Calculated properties

DFT-r2SCAN gives the (1 1 0) surface plane of orthorhombic Pr3Tl5 (space group Cmcm) (Tl-terminated, with Pr beneath) an outward shift δz of outer Tl atoms with respect to mid-slab of -0.24 Å.

DFT-r2SCAN gives the (0 0 1) surface plane of monoclinic BiO3Y3 (space group C2/m) (Y-terminated, with O beneath) an outward shift δz of outer Y atoms with respect to mid-slab of -0.38 Å.

DFT-r2SCAN gives the (0 1 0) surface plane of CrB-type ScSi (Sc-terminated, with Si beneath) an outward shift δz of outer Sc atoms with respect to mid-slab of -0.12 Å.

DFT-r2SCAN predicts that the (0 2 1) surface plane of monoclinic CuMg5O6 (space group C2/m) (terminated by half a plane of O, with half a plane of Cu, half a plane of O and Mg beneath) has an outward shift δz of outer O atoms with respect to mid-slab of 0.05 Å.

DFT-r2SCAN predicts that the (1 0 2) surface plane of monoclinic BiO5Y2 (space group P2_1/c) (terminated by half a plane of Y, with YBi beneath) has an outward shift δz of outer Y atoms with respect to mid-slab of -0.23 Å.

DFT-r2SCAN predicts that the (0 0 1) surface plane of monoclinic C3Hf2Ti2 (space group C2/m) (Ti-terminated, with C beneath) has an outward shift δz of outer Ti atoms with respect to mid-slab of -0.12 Å.

DFT-r2SCAN predicts that the (0 0 1) surface plane of monoclinic Cu2MgO8V2 (space group P2_1/c) (O-terminated, with Mg beneath) has an outward shift δz of outer O atoms with respect to mid-slab of -0.15 Å.

DFT-r2SCAN predicts that the (1 1 0) surface plane of monoclinic AlCa2Pt2 (space group C2/c) (Ca-terminated, with Pt beneath) has an outward shift δz of outer Ca atoms with respect to mid-slab of -0.17 Å.

r2SCAN+rVV10 predicts that the (01-13) surface plane of trigonal Br2Mg (space group P-3m1) (Br-terminated, with Mg beneath) has an outward shift δz of outer Br atoms with respect to mid-slab of -0.05 Å.

DFT-r2SCAN gives the (02-21) surface of Fe3Ni (space group R-3m) (ending in Fe3Ni over Fe3Ni) an outward shift δz of outer Fe atoms with respect to mid-slab of 0.01 Å and an outward shift δz of outer Ni atoms with respect to mid-slab of -0.10 Å.

DFT-r2SCAN predicts that the (1 0 0) surface plane of monoclinic O5Sr2W (space group C2/c) (Sr-terminated, with 2 O beneath) has an outward shift δz of outer Sr atoms with respect to mid-slab of -0.21 Å.

DFT-r2SCAN gives the (0 1 0) surface plane of orthorhombic CMo2 (space group Pnnm) (Mo-terminated, with C beneath) an outward shift δz of outer Mo atoms with respect to mid-slab of -0.24 Å.

r2SCAN+U gives the (01-12) surface of CeSc3(BO3)4 (space group R32) (ending in half a plane of O over ScB, half a plane of O and O) an outward shift δz of outer O atoms with respect to mid-slab of -0.35 Å.

r2SCAN+U gives the (0 1 0) surface plane of triclinic AgMnO4P (space group P-1) (Ag-terminated, with O (out of AgO), Ag (out of AgO) and PO beneath) an outward shift δz of outer Ag atoms with respect to mid-slab of -0.82 Å.

r2SCAN+rVV10 gives the (1 0 0) surface plane of orthorhombic AgO7SbSe2 (space group Cmcm) (Se-terminated, with O beneath) an outward shift δz of outer Se atoms with respect to mid-slab of -0.08 Å.

DFT-r2SCAN predicts that the (01-11) surface of GeSiO4 (space group P3121) (ending in half a plane of GeO2 over GeO2 and Si) has an outward shift δz of outer Ge atoms with respect to mid-slab of 0.36 Å.

DFT-r2SCAN predicts that the (10-1) surface of Sr3WO6 (space group P21/c) (ending in O over O, O and Sr) has an outward shift δz of outer O atoms with respect to mid-slab of -0.33 Å.

r2SCAN+rVV10 gives the (1 0 -1) surface plane of monoclinic AsBiLa3O (space group P2_1/m) (Bi-terminated, with 2 La beneath) an outward shift δz of outer Bi atoms with respect to mid-slab of -0.12 Å.

r2SCAN+rVV10 predicts that the (1 0 -1) surface plane of monoclinic BS4SbSn (space group P2_1) (Sn-terminated, with S beneath) has an outward shift δz of outer Sn atoms with respect to mid-slab of -0.05 Å.

DFT-r2SCAN predicts that the (1 1 0) surface plane of C15 W2Zr (terminated by half a plane of W, with ZrW beneath) has an outward shift δz of outer W atoms with respect to mid-slab of -0.24 Å.

r2SCAN+rVV10 gives the (0 0 1) surface plane of PbCl2-type BaBrCl (Cl-terminated, with Ba beneath) an outward shift δz of outer Cl atoms with respect to mid-slab of 0.05 Å.

DFT-r2SCAN gives the (131) surface of HfZr2C3 (space group C2/m) (ending in HfZr2C3 over HfZr2C3) an outward shift δz of outer C atoms with respect to mid-slab of -0.02 Å, an outward shift δz of outer Zr atoms with respect to mid-slab of -0.07 Å and an outward shift δz of outer Hf atoms with respect to mid-slab of -0.11 Å.

DFT-r2SCAN gives the (01-12) surface plane of rhombohedral Ag2Al7Ca3 (space group R-3m) (AgAl2-terminated, with Ca beneath) an outward shift δz of outer Ag atoms with respect to mid-slab of -0.15 Å and an outward shift δz of outer Al atoms with respect to mid-slab of -0.08 Å.

r2SCAN+rVV10 predicts that the (01-11) surface of Sn4Te5 (space group P-3m1) (ending in Te over Sn, Sn, Te, Te and Te) has an outward shift δz of outer Te atoms with respect to mid-slab of -0.30 Å.